{"compound": "GaN:Si (P6_3mc, N_Si = 9.2×10²⁰ cm⁻³, substitutional on 2.08% of the N sublattice)", "system": "periodic charge-neutral doping, pristine r2SCAN lattice constants, SOC not included", "method": "r²SCAN", "remark": "not checked against measurements", "conduction-band shift ΔEc relative to the undoped crystal, aligned at the host cores [eV]": 0.102, "CBM spectral weight [%]": 94, "fraction of the conduction band edge state on silicon [%]": 0.8, "Ec(minority spin) − Ec(majority spin) [eV]": 0.013}
{"compound": "N-doped 4H-SiC (P6₃mc, 1.3×10²¹ cm⁻³, 2.78% of Si sites substituted)", "system": "neutral dopants periodically arranged on quasi-cubic sites (4 C neighbors, Cs symmetry), undoped lattice constants from r2SCAN, SOC omitted", "method": "HSE06 on r2SCAN geometries", "remark": "not checked against measurements; another form is close in energy, and other methods may prefer it", "conduction-band shift ΔEc relative to the undoped crystal, aligned at the host cores [eV]": -0.035, "CBM spectral weight [%]": 61, "fraction of the conduction band edge state on nitrogen [%]": 8.1, "Ec(minority spin) − Ec(majority spin) [eV]": -0.253}
{"compound": "2H-MoSe2 (P63/mmc) with 6.25% of the Se atoms replaced by P (2.0×10²¹ cm⁻³)", "system": "layered crystal in bulk form, neutral dopant superlattice, r2SCAN+rVV10 cell parameters of the undoped host, SOC excluded", "method": "r2SCAN on r2SCAN+rVV10 geometries", "remark": "not checked against measurements; its carriers are neither clearly free nor bound", "conduction-band shift ΔEc relative to the undoped crystal, aligned at the host cores [eV]": 0.069, "CBM spectral weight [%]": 94, "fraction of the conduction band edge state on phosphorus [%]": 0.6}
{"compound": "In-doped 4H-SiC (P6₃mc, 1.3×10²¹ cm⁻³, 2.78% of Si sites substituted)", "system": "dopants: neutral and periodic, site: hexagonal, neighbors: 4 C, lattice: undoped r2SCAN, site symmetry: 3m, SOC: off", "method": "LAK on r2SCAN geometries", "remark": "not checked against measurements; another form is close in energy, and other methods may prefer it; its carriers are neither clearly free nor bound", "conduction-band shift ΔEc relative to the undoped crystal, aligned at the host cores [eV]": 0.074, "CBM spectral weight [%]": 97, "fraction of the conduction band edge state on indium [%]": 1.5, "Ec(minority spin) − Ec(majority spin) [eV]": 0.005}
{"compound": "zinc-blende SiC (3C, F-43m) containing 4.5×10²⁰ Ge atoms/cm³ in place of 0.926% of the C atoms", "system": "periodic charge-neutral doping, pristine r2SCAN lattice constants, SOC not included", "method": "LAK on r2SCAN geometries", "remark": "not checked against measurements", "conduction-band shift ΔEc relative to the undoped crystal, aligned at the host cores [eV]": -0.014, "CBM spectral weight [%]": 99, "fraction of the conduction band edge state on germanium [%]": 0.8}
{"compound": "Nb-doped InGaZnO4 (R3m, 25% of Zn sites substituted, 3.1×10²¹ cm⁻³)", "system": "crystal with separate Ga and Zn layers, neutral dopants in a periodic supercell, undoped r2SCAN lattice parameters, without SOC", "method": "TASK on r2SCAN geometries", "remark": "not checked against measurements", "conduction-band shift ΔEc relative to the undoped crystal, aligned at the host cores [eV]": -0.109, "CBM spectral weight [%]": 96, "fraction of the conduction band edge state on niobium [%]": 1.3, "Ec(minority spin) − Ec(majority spin) [eV]": 0.137}
{"compound": "InGaZnO4 (R3m) with Se on 6.25% of the O sites (3.1×10²¹ cm⁻³)", "system": "crystal with Ga and Zn in separate layers, periodic array of neutral dopants, site beside 1 Ga and 3 Zn, at the undoped r2SCAN lattice, site symmetry 3m, no spin-orbit coupling", "method": "r²SCAN", "remark": "not checked against measurements; another form is close in energy, and other methods may prefer it", "conduction-band shift ΔEc relative to the undoped crystal, aligned at the host cores [eV]": 0.144, "CBM spectral weight [%]": 92, "fraction of the conduction band edge state on selenium [%]": 2.6}
{"compound": "N-site-doped GaN (P63mc, [Ge]/([Ge]+[N]) = 2.78%, N_Ge = 1.2×10²¹ cm⁻³)", "system": "periodic charge-neutral doping, pristine r2SCAN lattice constants, SOC not included", "method": "r²SCAN", "remark": "not checked against measurements", "conduction-band shift ΔEc relative to the undoped crystal, aligned at the host cores [eV]": 0.100, "CBM spectral weight [%]": 93, "fraction of the conduction band edge state on germanium [%]": 1.0, "Ec(minority spin) − Ec(majority spin) [eV]": 0.016}
{"compound": "Ta-doped InGaZnO4 (R3m, 25% of Zn sites substituted, 3.1×10²¹ cm⁻³)", "system": "Ga/Zn layer-ordered crystal, periodic neutral dopants on Cs sites, pristine r2SCAN cell, no SOC", "method": "TASK on r2SCAN geometries", "remark": "not checked against measurements; another form is close in energy, and other methods may prefer it; dopant states pin the Fermi level, so the carrier count is an estimate", "conduction-band shift ΔEc relative to the undoped crystal, aligned at the host cores [eV]": -0.296, "CBM spectral weight [%]": 96, "fraction of the conduction band edge state on tantalum [%]": 2.4, "Ec(minority spin) − Ec(majority spin) [eV]": 0.203}
{"compound": "zinc-blende SiC (3C, F-43m) containing 7.6×10²⁰ Ge atoms/cm³ in place of 1.56% of the C atoms", "system": "periodic charge-neutral doping, pristine r2SCAN lattice constants, SOC not included", "method": "TASK on r2SCAN geometries", "remark": "not checked against measurements", "conduction-band shift ΔEc relative to the undoped crystal, aligned at the host cores [eV]": -0.016, "CBM spectral weight [%]": 99, "fraction of the conduction band edge state on germanium [%]": 1.3}
{"compound": "4H-SiC (P63mc) doped with 3.8×10²⁰ cm⁻³ Ga (0.781% of the Si sublattice)", "system": "dopants: neutral and periodic, site: hexagonal, neighbors: 4 C, lattice: undoped r2SCAN, site symmetry: 3m, SOC: off", "method": "LAK on r2SCAN geometries", "remark": "not checked against measurements; another form is close in energy, and other methods may prefer it; its carriers are neither clearly free nor bound", "conduction-band shift ΔEc relative to the undoped crystal, aligned at the host cores [eV]": 0.023, "CBM spectral weight [%]": 99, "fraction of the conduction band edge state on gallium [%]": 0.3}
{"compound": "4H-SiC (P63mc) with In on 6.25% of the Si sites (3.0×10²¹ cm⁻³)", "system": "periodic array of neutral dopants, site beside 4 C (hexagonal), at the undoped r2SCAN lattice, site symmetry 3m, no spin-orbit coupling", "method": "r²SCAN", "remark": "not checked against measurements; another form is close in energy, and other methods may prefer it; its carriers are neither clearly free nor bound", "conduction-band shift ΔEc relative to the undoped crystal, aligned at the host cores [eV]": 0.217, "CBM spectral weight [%]": 91, "fraction of the conduction band edge state on indium [%]": 4.4, "Ec(minority spin) − Ec(majority spin) [eV]": 0.021}
{"compound": "4H-SiC (P63mc) with Ge on 0.781% of the C sites (3.8×10²⁰ cm⁻³)", "system": "periodic array of neutral dopants, site beside 4 Si (quasi-cubic), at the undoped r2SCAN lattice, site symmetry 3m, no spin-orbit coupling", "method": "r²SCAN", "remark": "not checked against measurements; another form is close in energy, and other methods may prefer it", "conduction-band shift ΔEc relative to the undoped crystal, aligned at the host cores [eV]": -0.005, "CBM spectral weight [%]": 94, "fraction of the conduction band edge state on germanium [%]": 0.8}
{"compound": "I-doped β-Ga2O3 (C2/m, 2.78% of O sites substituted, 1.6×10²¹ cm⁻³)", "system": "periodic array of neutral dopants, site beside 3 Ga (1 of them tetrahedral), at the undoped r2SCAN lattice, no spin-orbit coupling", "method": "r²SCAN", "remark": "not checked against measurements; forms that distort the whole host were lower", "conduction-band shift ΔEc relative to the undoped crystal, aligned at the host cores [eV]": 0.032, "CBM spectral weight [%]": 92, "fraction of the conduction band edge state on iodine [%]": 1.5}
{"compound": "4H-SiC (P63mc) with Sn on 2.08% of the C sites (1.0×10²¹ cm⁻³)", "system": "periodic array of neutral dopants, site beside 4 Si (hexagonal), at the undoped r2SCAN lattice, site symmetry 3m, no spin-orbit coupling", "method": "HSE06 on r2SCAN geometries", "remark": "not checked against measurements; another form is close in energy, and other methods may prefer it", "conduction-band shift ΔEc relative to the undoped crystal, aligned at the host cores [eV]": -0.042, "CBM spectral weight [%]": 96, "fraction of the conduction band edge state on tin [%]": 3.0}
{"compound": "Ga-doped 3C-SiC (F-43m) with 3.12% of the C sites substituted (1.5×10²¹ cm⁻³)", "system": "periodic charge-neutral doping, pristine r2SCAN lattice constants, SOC not included", "method": "HSE06 on r2SCAN geometries", "remark": "not checked against measurements", "conduction-band shift ΔEc relative to the undoped crystal, aligned at the host cores [eV]": 0.036, "CBM spectral weight [%]": 96, "fraction of the conduction band edge state on gallium [%]": 3.2, "Ec(minority spin) − Ec(majority spin) [eV]": 0.012}